DFT results

crystal; theory; remark; through-plane migration barrier across the sheet from the deepest site [eV]
one Ga atom on free-standing monolayer 1H-MoTe2 with two Te vacancies, one in each face and as close as they can be; rev-vdW-DF2 on r²SCAN+rVV10 geometries; "not checked against measurements; leaving the opening costs more; at its deepest site the atom has taken the place of one Mo, which it pushed off"; 0.82